{"compound": "tetragonal Al4AsP2Sb", "space_group": "P-42m", "system": "neutral As vacancy, 32-atom supercell, elemental reference states", "method": "PET-OMat-S (machine-learned potential)", "energy of formation [eV]": 2.74}
{"compound": "Sn3GeO8", "space_group": "C2/m", "system": "neutral O vacancy (site 1 of 3), 36-atom cell, from the pure elements", "method": "DFT (PBE)", "remark": "doubtful", "energy of formation [eV]": 3.26}